First-principles data

## chromium adatom on nickel (111)
RPBE results
nearest Ni neighbor distance in the transition-state geometry of the most favorable hop: 2.41 angstrom
transition-state height above the clean surface's topmost atom, for the lowest-barrier hop: 1.98 angstrom
Bader partial charge at the lowest-barrier hop's transition state: 0.56 e
absolute Hirshfeld spin moment of the adatom at the saddle point of the easiest hop: 4.27 μB

## Sr-Sn co-doped h-BN-like AlN (12.5% Sr, 12.5% Sn of cation sites), constrained to be planar, no applied stress, one SQS realization with cell contents Al36Sr6Sn6N48
r2SCAN+rVV10 results
effective coordination of Al atoms: 4.3
average first-shell bond length of Al: 1.967 angstrom
effective coordination of Sn atoms: 4.7
average first-shell bond length of Sn: 2.106 angstrom
effective coordination of Sr atoms: 4.9
average first-shell bond length of Sr: 2.401 angstrom

## corundum (Al2O3), Zn_Al-C_Al associate, charge -1, spin 1/2, about C1 symmetry, nucleus: Al with 6 O at 1.75 to 2.06 Å, 3.1 Å from the atom with the most spin
r2SCAN on HSE06 geometries results
²⁷Al nuclear quadrupole coupling constant (NQCC): -7.64 MHz
spin-up minus spin-down electron count in the atom's Voronoi cell: 0.010 electrons

## hydroxylated m-ZrO2(-111) slab with 4.5 bridge-bonded OH per nm² of surface, C atom (bonded to 3 H and C; C-C 1.53 Å; one of 2 alike) of intact adsorbed GaEt3, coverage = 0.75/nm2
HSE06 ΔSCF on r2SCAN+rVV10 geometries results
remark: not checked against measurements; a bond of the surface opens
C 1s BE shift from TEGa vapor (reference atom: C bonded to 3 H and C): -1.29 eV

## CoH(PF3)4/Si-terminated CoSi2(111) with an Co precoverage of 6.1 nm⁻², in-plane cell area 1.49 nm²
rev-vdW-DF2 results
remark: this method missed its lab check on clean surfaces; an adsorbed state may be short-lived
surface binding energy of the adsorbate, Eb (negative if bound): -1.00 eV

## hydroxylated monoclinic HfO2(-111), with 2.3 terminal OH and 2.3 bridging OH per nm², C atom (in C16H41HfN4; bonded to 3 H and C; one of 8 alike) of reacted Hf(NEt2)4 (turned into C16H41HfN4 (with H from the slab, on O)), coverage 0.57 per nm²
HSE06 ΔSCF on r2SCAN+rVV10 geometries results
remark: not checked against measurements; other products may be lower
core-level C 1s binding-energy shift (relative to C bonded to 3 H and C in gaseous Hf(NEt2)4): -0.63 eV

## hafnon (HfSiO4), Si_Hf-B_Si associate, charge 0, spin 1/2, about C1 symmetry, nucleus: O with 1 Si at 1.68 Å and 1 Hf at 2.49 Å, with the most spin
PBEsol on HSE06 geometries results
remark: a lower, rearranged state exists; the sign means little, as η is near 1
CQ(¹⁷O): 9.88 MHz

## amorphous SiO2 with 4.1 F per nm², etch step (*O)SiF3 + H2O(g) → *OH + SiF3(OH)(g) (H2O breaking the last Si-O back bond; once the site has reacted with 2 HF), at the Si that starts bonded to F at 1.56, F at 1.57, F at 1.57 and O at 1.60 Å, whose 1.60 Å bond breaks, 1.45 nm² cell
RPBE//r2SCAN+rVV10 results
remark: r2SCAN+rVV10 missed its lab check on barriers; one patch of a glass that a learned potential made; one site of one small amorphous model; the surface is metastable, as it has a lower form
barrier height ΔE‡ above the adsorbed pre-reaction complex: 1.58 eV
transition-state energy relative to the separated reactants: 1.20 eV
reverse activation energy relative to the adsorbed products: 1.14 eV

## interstitial H in amorphous In-Zn oxide (In:Zn = 1:2), mean over samples
HISS + transition-state theory with r2SCAN prefactors results
remark: a learned potential made the glass; the activation energy is too high, to judge by measurements
log10 of the defect diffusivity in cm²/s, charge +1, 100 °C: -17.9
log10 of the defect diffusivity in cm²/s, charge +1, 200 °C: -14.3
log10 of the defect diffusivity in cm²/s, charge +1, 300 °C: -11.9
log10 of the defect diffusivity in cm²/s, charge +1, 400 °C: -10.3

## rock-salt MgO, Li_Mg, charge 0, spin 1/2, about C4v symmetry, nucleus: O with 5 Mg at 2.14 to 2.21 Å and 1 Li at 2.30 Å, with the most spin
DD-PBE0 on HSE06 geometries results
remark: HSE06, which gave the structure, may spread the hole too far
a_iso(¹⁷O): -44.6 MHz
anisotropic part b of the ¹⁷O hyperfine interaction (A∥ = a_iso + 2b): -115 MHz
CQ(¹⁷O): -15.2 MHz
spin-up minus spin-down electron count in the atom's Voronoi cell: 0.764 electrons

## La2O3 (amorphous), reaction La-O + CH3OH → La-OCH3 + H-O of one molecule with one La-O bond, one 2.37 Å bond, chosen for its low-lying saddle point, between the attacked La (bonded to 5 O) and the leaving O (bonded to 4 La, at 103°, 112° and 139° to the bond)
r2SCAN+rVV10 results
remark: this method missed its lab check on reaction energies; a learned potential made the glass; other bonds change too; the search is unsure in glasses with a metal; the molecule falls apart with no barrier; the attacked bond doesn't fully break
Gibbs free energy of reaction at 25 °C with each gas at 1 bar: -0.24 eV
Gibbs free energy of reaction at 400 °C with each gas at 1 bar: 0.47 eV
Gibbs free energy of reaction at 900 °C with each gas at 1 bar: 1.37 eV

## amorphous oxide with a metal composition of In:Ga:Zn = 4:1:1, O atom (bonded to 3 In and 1 Zn at 1.94 to 2.20 Å), pristine structure from quench run 7
r2SCAN results
remark: such values missed their lab check; a learned potential made the glass
¹⁷O C_Q: -2.78 MHz
electric-field-gradient (EFG) asymmetry η: 0.63

## TiSi (space group Pnma, orthorhombic), Br_i, energetically most favorable site, Br dislodges Si and takes its place, 5 Ti and 2 Si around Br, host Si moved off regular sites, for HBr decomposing to dissolved Br and free H2
r2SCAN results
remark: not checked against measurements; the lowest interstitial has a host atom off its site, which may take a high barrier to reach; in the undisturbed crystal it would dissolve less, bind to vacancies more strongly and perhaps move faster; the small cell strains the interstitial, raising its energy
solution energy without ZPE correction: 7.08 eV
heat of solution with zero-point correction: 7.09 eV

## diffusion of the pair of substitutional Mn and a vacancy on Ni sites along the (110) twin boundary in MnP-type NiSi
PBEsol results
remark: not checked against measurements
[001] migration barrier: 1.91 eV
[1-10] migration barrier: 1.91 eV
lowest-direction migration energy relative to bulk: -0.58 eV
migration barrier in the easiest direction minus the bulk's, plus the segregation energy: -1.02 eV

## an extra Na atom in amorphous Y2O3, charge +1, mean over cells
r2SCAN results
remark: a learned potential made the glass
elastic strain energy of the glass network at the start of migration: -0.40 eV

## the reaction HCHO* → CH2* + O* on Al/Cu-terminated θ-CuAl2(101)
optB88-vdW//rev-vdW-DF2 results
remark: not checked against measurements
reaction energy with each species adsorbed separately: -1.40 eV